Computed values

* a-SiO2 slab with 4.1 surface OH per nm², RuO4 adsorbed on a full inhibitor layer of trimethoxy(phenyl)silane (bound by SiPh(OMe)3 + H* → SiC8H11O2* + CH4O; 2.1 per nm²), less one molecule per cell,, in-plane cell area 1.45 nm²: transition-state theory on r2SCAN+rVV10 (remark: not checked against measurements; one patch of a glass that a learned potential made; the reference layer relaxed to a lower form; the slab has a lower form; with estimated vibrations) Arrhenius activation energy of molecular desorption (250 °C) 0.48 eV, log10 of the prefactor of molecular desorption in s⁻¹ (250 °C) 15.4, log10 of the rate constant of molecular desorption in s⁻¹ (150 °C) 9.6, log10 of the rate constant of molecular desorption in s⁻¹ (250 °C) 10.8, log10 of the rate constant of molecular desorption in s⁻¹ (350 °C) 11.5
* (0001) surface of β-Si3N4 with 6.0 OH and 6.0 NH groups per square nanometre, (1,3-cyclohexadiene)(p-cymene)ruthenium adsorbed, in-plane cell area 1.50 nm²: transition-state theory on ωB97M-V//r2SCAN+rVV10 (remark: not checked against measurements; the slab has a lower form) Arrhenius activation energy of molecular desorption (250 °C) 0.90 eV, log10 of the rate constant of molecular desorption in s⁻¹ (150 °C) 7.9, log10 of the rate constant of molecular desorption in s⁻¹ (250 °C) 9.9, log10 of the rate constant of molecular desorption in s⁻¹ (350 °C) 11.3, log10 of the rate constant of molecular desorption in s⁻¹ (450 °C) 12.3
* amorphous HfO2 with 6.7 OH per nm², HfCl4 adsorbed on a full inhibitor layer of acetic acid (bound by AcOH + OH* → C2H3O2* + H2O; 6.7 per nm²), less one molecule per cell,, 1.19 nm² cell: transition-state theory on ωB97M-V//r2SCAN+rVV10 (remark: not checked against measurements; one patch of a glass that a learned potential made; with estimated vibrations) Arrhenius activation energy of molecular desorption (250 °C) 1.79 eV, log10 of the rate constant of molecular desorption in s⁻¹ (150 °C) -3.1, log10 of the rate constant of molecular desorption in s⁻¹ (250 °C) 0.9, log10 of the rate constant of molecular desorption in s⁻¹ (350 °C) 3.7
* Ru(0001) (clean surface), RuO4 adsorbed on a full inhibitor layer of C6H6 (bound by C6H6 → C6H6*; 2.5 per nm²), less one molecule per cell,, in-plane cell area 1.57 nm²: transition-state theory on r2SCAN+rVV10 (remark: not checked against measurements; with estimated vibrations) Arrhenius activation energy of molecular desorption (250 °C) 4.80 eV, log10 of the prefactor of molecular desorption in s⁻¹ (250 °C) 17.7, log10 of the rate constant of molecular desorption in s⁻¹ (150 °C) -39.5, log10 of the rate constant of molecular desorption in s⁻¹ (250 °C) -28.6, log10 of the rate constant of molecular desorption in s⁻¹ (350 °C) -21.1
* Mo(110) (clean surface), Mo(CO)6 adsorbed on a full inhibitor layer of aniline (bound by aniline → C6H6N* + ½ H2; 2.6 per nm²), in-plane cell area 1.54 nm²: transition-state theory on optB88-vdW//r2SCAN+rVV10 (remark: not checked against measurements; with estimated vibrations) Arrhenius activation energy of molecular desorption (250 °C) 0.48 eV, log10 of the rate constant of molecular desorption in s⁻¹ (150 °C) 10.7, log10 of the rate constant of molecular desorption in s⁻¹ (250 °C) 11.8, log10 of the rate constant of molecular desorption in s⁻¹ (350 °C) 12.5
* a-Al2O3 slab with 7.2 surface OH per nm², Mo(CO)6 adsorbed on a full inhibitor layer of butyl(dimethylamino)dimethylsilane (bound by SiMe2(nBu)(NMe2) + H* → SiC6H15* + C2H7N; 2.7 per nm²), less one molecule per cell,, in-plane cell area 1.11 nm²: transition-state theory on r2SCAN+rVV10 (remark: not checked against measurements; one patch of a glass that a learned potential made; the reference layer relaxed to a lower form; the slab has a lower form; with estimated vibrations) Arrhenius activation energy of molecular desorption (250 °C) 0.36 eV, log10 of the prefactor of molecular desorption in s⁻¹ (250 °C) 16.4, log10 of the rate constant of molecular desorption in s⁻¹ (150 °C) 12.1, log10 of the rate constant of molecular desorption in s⁻¹ (250 °C) 12.9
* W(110) (clean surface), MoF6 adsorbed on a full inhibitor layer of pyridine (bound by pyridine → C5H4N* + ½ H2; 4.7 per nm²), less one molecule per cell,, in-plane cell area 1.48 nm²: transition-state theory on optB88-vdW//r2SCAN+rVV10 (remark: not checked against measurements; it binds more strongly between the inhibitors; the adsorbed precursor is ionized, so this holds only at about one per cell; with estimated vibrations) Arrhenius activation energy of molecular desorption (400 °C) 1.79 eV, log10 of the rate constant of molecular desorption in s⁻¹ (250 °C) -1.9, log10 of the rate constant of molecular desorption in s⁻¹ (400 °C) 2.0, log10 of the rate constant of molecular desorption in s⁻¹ (550 °C) 4.4
* clean (100) surface of TiN, butylsilane adsorbed, in-plane cell area 1.16 nm²: transition-state theory on r2SCAN+rVV10 (remark: not checked against measurements) Arrhenius activation energy of molecular desorption (250 °C) 1.20 eV, log10 of the prefactor of molecular desorption in s⁻¹ (250 °C) 19.5, log10 of the rate constant of molecular desorption in s⁻¹ (150 °C) 5.2, log10 of the rate constant of molecular desorption in s⁻¹ (250 °C) 7.9, log10 of the rate constant of molecular desorption in s⁻¹ (350 °C) 9.8, log10 of the rate constant of molecular desorption in s⁻¹ (450 °C) 11.1